Computed values

Crystal	Space group	Theory	Remark	Energy relative to the P-62m order [meV/atom]
TaNbN2	P-6m2	LDA	doubtful: it includes the strain energy of another functional's geometry	-0.495
Ag<sub>3</sub>Ca<sub>3</sub>As<sub>2</sub>P	P3	AM05	doubtful: it includes the strain energy of another functional's geometry	-1.923